Calculated properties

When Pt on Si's site in β-Si3N4 (space group P63/m) (charge -4, Pt relaxed off the site, no free-carrier scattering, 1e20 defects/cm³) is calculated with PBEsol (partly with r²SCAN force constants) + T-matrix and Boltzmann transport (remark: the same calculation in r2SCAN missed its lab check on dopants that give free carriers; the defect's scattering is probably a little low; this method makes the pure crystal's conductivity far too high), the mean phonon-defect scattering rate from the force-constant change alone (2 THz) is 1.6 ns⁻¹, the mean phonon-defect scattering rate from the force-constant change alone (3 THz) is 12 ns⁻¹, the mean phonon-defect scattering rate from the force-constant change alone (4 THz) is 32 ns⁻¹, the mean phonon-defect scattering rate from the force-constant change alone (6 THz) is 240 ns⁻¹, the mean phonon-defect scattering rate from the force-constant change alone (8 THz) is 240 ns⁻¹ and the mean phonon-defect scattering rate from the force-constant change alone (12 THz) is 240 ns⁻¹.

When Li on C's site in 4H-SiC (space group P63mc) (4H polytype, quasi-cubic (k) C site, charge -1, Li relaxed off the site, like an interstitial beside a vacancy, no free-carrier scattering, 1e20 defects/cm³) is calculated with r²SCAN + T-matrix and Boltzmann transport (remark: this method missed its lab check on dopants that give free carriers; the defect's scattering is probably a little low), the mean phonon-defect scattering rate from the force-constant change alone (2 THz) is 0.39 ns⁻¹, the mean phonon-defect scattering rate from the force-constant change alone (3 THz) is 2.2 ns⁻¹, the mean phonon-defect scattering rate from the force-constant change alone (4 THz) is 7.8 ns⁻¹, the mean phonon-defect scattering rate from the force-constant change alone (6 THz) is 85 ns⁻¹, the mean phonon-defect scattering rate from the force-constant change alone (8 THz) is 220 ns⁻¹ and the mean phonon-defect scattering rate from the force-constant change alone (12 THz) is 200 ns⁻¹.

When substitutional Cd (Cd_C) in cubic diamond (C) (N_defect = 1e20 cm^-3, charge state -2, free-carrier scattering omitted) is calculated with PBEsol (partly with r²SCAN force constants) + T-matrix and Boltzmann transport (remark: the same calculation in r2SCAN missed its lab check on dopants that give free carriers; from a small supercell, whose images affect the defect strongly), the mean phonon-defect scattering rate from the force-constant change alone (4 THz) is 0.32 ns⁻¹, the mean phonon-defect scattering rate from the force-constant change alone (6 THz) is 1.7 ns⁻¹, the mean phonon-defect scattering rate from the force-constant change alone (8 THz) is 6.1 ns⁻¹, the mean phonon-defect scattering rate from the force-constant change alone (12 THz) is 81 ns⁻¹, the mean phonon-defect scattering rate from the force-constant change alone (16 THz) is 180 ns⁻¹ and the mean phonon-defect scattering rate from the force-constant change alone (24 THz) is 110 ns⁻¹.

We ran r²SCAN + T-matrix and Boltzmann transport on a P dopant on a Ga site (P_Ga) in beta-Ga₂O₃ (Ga_tet site, +2 charge state, n_def = 1×10²⁰ cm⁻³, scattering by free carriers not included) (remark: this method missed its lab check on dopants that give free carriers; the defect's scattering is probably a little low; the longest shear waves are probably too slow) and found that its mean phonon-defect scattering rate from the force-constant change alone (1 THz) is 0.39 ns⁻¹.

We ran HSE06 (partly with r²SCAN force constants) + T-matrix and Boltzmann transport on an Y dopant on a B site (Y_B) in zinc-blende BAs (uncharged, Y shifted off its lattice site, akin to an interstitial next to a vacancy, 1E20 defects per cm³) (remark: the same calculation in r2SCAN missed its lab check; from a small supercell, whose images affect the defect strongly) and found that its mean phonon-defect scattering rate from the force-constant change alone (1.5 THz) is 1.0 ns⁻¹, its mean phonon-defect scattering rate from the force-constant change alone (2 THz) is 3.8 ns⁻¹, its mean phonon-defect scattering rate from the force-constant change alone (3 THz) is 150 ns⁻¹, its mean phonon-defect scattering rate from the force-constant change alone (4 THz) is 130 ns⁻¹, its mean phonon-defect scattering rate from the force-constant change alone (6 THz) is 91 ns⁻¹ and its mean phonon-defect scattering rate from the force-constant change alone (8 THz) is 89 ns⁻¹.

We ran r²SCAN + T-matrix and Boltzmann transport on Si on Ga's site in zinc-blende GaAs (space group F-43m) (charge +1, no free-carrier scattering, 1e20 defects/cm³) (remark: this method missed its lab check on dopants that give free carriers; the defect's scattering is probably a little low) and found that its mean phonon-defect scattering rate from the force-constant change alone (0.5 THz) is 0.0016 ns⁻¹, its mean phonon-defect scattering rate from the force-constant change alone (1 THz) is 0.029 ns⁻¹, its mean phonon-defect scattering rate from the force-constant change alone (1.5 THz) is 0.32 ns⁻¹, its mean phonon-defect scattering rate from the force-constant change alone (2 THz) is 4.0 ns⁻¹, its mean phonon-defect scattering rate from the force-constant change alone (3 THz) is 17 ns⁻¹ and its mean phonon-defect scattering rate from the force-constant change alone (4 THz) is 1.1 ns⁻¹.

We ran r²SCAN + T-matrix and Boltzmann transport on H on O's site in rutile SnO2 (space group P42/mnm) (charge +1, no free-carrier scattering, 1e20 defects/cm³) (remark: this method missed its lab check on dopants that give free carriers; the defect's scattering is probably a little low; rough, as a distortion around the defect is nearly unstable) and found that its mean phonon-defect scattering rate from the force-constant change alone (1.5 THz) is 16 ns⁻¹, its mean phonon-defect scattering rate from the force-constant change alone (2 THz) is 150 ns⁻¹, its mean phonon-defect scattering rate from the force-constant change alone (3 THz) is 66 ns⁻¹, its mean phonon-defect scattering rate from the force-constant change alone (4 THz) is 42 ns⁻¹, its mean phonon-defect scattering rate from the force-constant change alone (6 THz) is 70 ns⁻¹ and its mean phonon-defect scattering rate from the force-constant change alone (8 THz) is 49 ns⁻¹.

When a C dopant on an O site (C_O) in monoclinic HfO₂ (space group P2₁/c, monoclinic) (3-fold O site, q = +4, relaxed to an off-site C_i–V_O-like geometry, no phonon–carrier scattering, defect density 1e20 cm⁻³) is calculated with HSE06 (partly with r²SCAN force constants) + T-matrix and Boltzmann transport (remark: the same calculation in r2SCAN missed its lab check on dopants that give free carriers; the defect's scattering is probably a little low; the host's anharmonic force constants fit less well than usual), the mean phonon-defect scattering rate from the force-constant change alone (1.5 THz) is 17 ns⁻¹, the mean phonon-defect scattering rate from the force-constant change alone (2 THz) is 61 ns⁻¹, the mean phonon-defect scattering rate from the force-constant change alone (3 THz) is 120 ns⁻¹, the mean phonon-defect scattering rate from the force-constant change alone (4 THz) is 130 ns⁻¹, the mean phonon-defect scattering rate from the force-constant change alone (6 THz) is 160 ns⁻¹ and the mean phonon-defect scattering rate from the force-constant change alone (8 THz) is 170 ns⁻¹.